Calculated properties

crystal; system; functional; remark; nuclear quadrupole coupling constant C_Q of ⁶⁷Zn [MHz]
amorphous InGaZnO4 quenched at 270 K/ps; "Zn atom (bonded to 5 O; 3.59 Å from the defect) at an O vacancy (charge 0; the missing O was bonded to 1 Ga and 2 Zn; nearest metals Ga at 1.5 Å, Zn at 1.7 Å, Zn at 1.9 Å, Ga at 2.7 Å and Ga at 2.7 Å)"; LAK on r²SCAN geometries; "such values missed their lab check; a learned potential made the glass; includes a lasting rearrangement of the glass"; 19.6